Simulation summary

AM05 run on tetragonal Ag2LiZn (P4/mmm, No. 123) (remark: doubtful) finished: density of electronic states g(E) within roughly 0.4 eV on either side of the Fermi level = 0.310 states/eV per atom, mixing energy relative to AgZn and AgLi in the Pm-3m structure = -34.25 meV per atom
DFT (PBE) run on Li2Mg3As2Se (P4/mmm), neutral Se vacancy, 32-atom cell finished: density of electronic states g(E) within roughly 0.4 eV on either side of the Fermi level = 0.214 states/eV per atom
r2SCAN meta-GGA run on cubic La3Co4Sn13 (Pm-3n, No. 223), substitutional In on the Sn site (12-fold site), 1 in 26 (remark: doubtful) finished: density of electronic states g(E) within roughly 0.4 eV on either side of the Fermi level = 0.368 states/eV per atom
DFT (PBE) run on vaesite (NiS2), substitutional Pt on the Ni site, 1 in 8 finished: density of electronic states g(E) within roughly 0.4 eV on either side of the Fermi level = 0.707 states/eV per atom, total magnetic moment per cell = 0.000 Bohr magnetons, largest on-site spin moment = 0.000 Bohr magnetons
revTPSS run on hexagonal La2Pd4Ga3Al3 (P6/mmm, No. 191) finished: density of electronic states g(E) within roughly 0.4 eV on either side of the Fermi level = 0.433 states/eV per atom
revPBE run on orthorhombic Re2MoO9 (Cmmm, No. 65), substitutional F on the O site (site 3 of 4), 11.1% F (remark: doubtful) finished: density of electronic states g(E) within roughly 0.4 eV on either side of the Fermi level = 0.389 states/eV per atom
DFT (PBEsol) run on trigonal SnGe (P-3m1, No. 164) finished: density of electronic states g(E) within roughly 0.4 eV on either side of the Fermi level = 0.085 states/eV per atom
DFT-LDA run on hexagonal PdZn3 (P-6m2, No. 187), neutral Zn vacancy (next to 3 Pd and 9 Zn), 36-atom cell finished: density of electronic states g(E) within roughly 0.4 eV on either side of the Fermi level = 0.362 states/eV per atom
DFT (PBE) run on tetragonal La2NiZnSb4 (P-4m2, No. 115), neutral Zn-on-Sb antisite defect (site 2 of 3), 32-atom cell (remark: doubtful) finished: density of electronic states g(E) within roughly 0.4 eV on either side of the Fermi level = 0.385 states/eV per atom
vdW-DF-cx run on trigonal Hf4S2Se3Te3 (P3m1, No. 156) finished: density of electronic states g(E) within roughly 0.4 eV on either side of the Fermi level = 0.194 states/eV per atom
DFT (PBEsol) run on hexagonal TaMoC2 (P-6m2, No. 187), neutral Mo vacancy, 36-atom cell finished: density of electronic states g(E) within roughly 0.4 eV on either side of the Fermi level = 0.452 states/eV per atom
r2SCAN meta-GGA run on δ-MoN (P6_3mc, No. 186), substitutional S on the N site (site 2 of 2), 1 in 16 (remark: doubtful: the average over energy may be far from the value at the Fermi level itself, and can even change the other way) finished: density of electronic states g(E) within roughly 0.4 eV on either side of the Fermi level = 0.396 states/eV per atom
AM05 run on tetragonal CrSi2 (I4/mmm, No. 139) finished: density of electronic states g(E) within roughly 0.4 eV on either side of the Fermi level = 0.166 states/eV per atom
DFT-LDA run on 1T-TiS2 (P-3m1, No. 164), neutral Ti vacancy, under +1.5% of biaxial strain in the (0001) plane, 27-atom cell (remark: doubtful: the cell, or its vacuum, may be too small for this result) finished: density of electronic states g(E) within roughly 0.4 eV on either side of the Fermi level = 0.284 states/eV per atom
DFT (PBEsol) run on ZrSi2-type HfSi2, neutral Si vacancy (next to 6 Hf and 2 Si), 30-atom cell finished: density of electronic states g(E) within roughly 0.4 eV on either side of the Fermi level = 0.239 states/eV per atom
DFT-LDA run on rhombohedral AgInTe2 (R-3m, No. 166), substitutional Hg on the In site, 1 in 7 finished: density of electronic states g(E) within roughly 0.4 eV on either side of the Fermi level = 0.493 states/eV per atom
WC run on hexagonal Rh3Al (P6_3/mmc, No. 194) finished: density of electronic states g(E) within roughly 0.4 eV on either side of the Fermi level = 0.985 states/eV per atom
DFT (PBEsol) run on triclinic Cs2Os4O11N (P1, No. 1), close pair finished: density of electronic states g(E) within roughly 0.4 eV on either side of the Fermi level = 0.511 states/eV per atom, pair binding energy (negative = bound) = 0.245 eV
DFT (PBEsol) run on trigonal In2GaAs2Sb (P3m1, No. 156), neutral As-on-Sb antisite defect, 24-atom cell finished: density of electronic states g(E) within roughly 0.4 eV on either side of the Fermi level = 0.070 states/eV per atom
PBE+D3(BJ) run on trigonal Pt4S2Se3Te3 (P3m1, No. 156) (remark: doubtful: it relaxed to a cell whose proportions differ from the given one's by over 8%) finished: density of electronic states g(E) within roughly 0.4 eV on either side of the Fermi level = 0.321 states/eV per atom
DFT (PBEsol) run on tetragonal Ni2TlS2 (I4/mmm, No. 139), neutral B interstitial, 25-atom cell finished: density of electronic states g(E) within roughly 0.4 eV on either side of the Fermi level = 0.750 states/eV per atom
DFT (PBE) run on orthorhombic Ti3Al5 (Pmmm, No. 47), neutral Ti-on-Al antisite defect (site 2 of 4), 32-atom cell finished: density of electronic states g(E) within roughly 0.4 eV on either side of the Fermi level = 0.699 states/eV per atom
DFT (PBEsol) run on monoclinic In4N3As (Cm, No. 8) finished: density of electronic states g(E) within roughly 0.4 eV on either side of the Fermi level = 0.100 states/eV per atom
DFT (PBE) run on trigonal Ga4PAs2Sb (P3m1, No. 156) finished: density of electronic states g(E) within roughly 0.4 eV on either side of the Fermi level = 0.054 states/eV per atom
RPBE+D3 run on MgSi (P-1), Pb substituting for Mg (site 2 of 3), 1 in 18 finished: density of electronic states g(E) within roughly 0.4 eV on either side of the Fermi level = 0.295 states/eV per atom
r2SCAN meta-GGA run on trigonal Ag5Pb2O6 (P-31m, No. 162), substitutional Sb on the Pb site, 1 in 4 finished: density of electronic states g(E) within roughly 0.4 eV on either side of the Fermi level = 0.066 states/eV per atom
DFT (PBE) run on HfZrTi2Si8 (Cm) finished: density of electronic states g(E) within roughly 0.4 eV on either side of the Fermi level = 0.270 states/eV per atom
DFT (PBEsol) run on CaPb (P4/mmm) finished: density of electronic states g(E) within roughly 0.4 eV on either side of the Fermi level = 0.449 states/eV per atom, isotropically averaged Drude plasma energy = 6.252 eV, basal-plane Drude plasma energy ħω_p = 7.237 eV, ωp ∥ c = 3.536 eV, direction-averaged ρλ = 14.15 10⁻¹⁶ Ω m², in-plane ρλ product = 11.07 10⁻¹⁶ Ω m²
r²SCAN+rVV10 run on tetragonal PbCdHgSn2S5 (I4mm, No. 107) finished: density of electronic states g(E) within roughly 0.4 eV on either side of the Fermi level = 0.159 states/eV per atom
DFT (PBEsol) run on monoclinic Hf5ZrN6 (P2/m, No. 10) finished: density of electronic states g(E) within roughly 0.4 eV on either side of the Fermi level = 0.293 states/eV per atom
r²SCAN+SOC run on monoclinic Si5C4Ge (Cm, No. 8), neutral C vacancy (site 2 of 2), 30-atom cell finished: density of electronic states g(E) within roughly 0.4 eV on either side of the Fermi level = 0.099 states/eV per atom
SCAN run on TiW (Cmmm), Hf substituting for Ti, 25% Hf finished: density of electronic states g(E) within roughly 0.4 eV on either side of the Fermi level = 1.159 states/eV per atom